Computed values

Crystal; Space group; System; Theory; Lattice constant a [Å]; Lattice constant b [Å]; Lattice constant c [Å]; Mean distance from the doped site to its 4 nearest neighbours [Å]; Change in volume per atom [%]
orthorhombic Ba₂MgCu₃Sb₄; C222; Pt_Cu (4-fold site), 1 in 9; DFT (r2SCAN); 6.682; 6.693; 11.19; 2.772; 0.212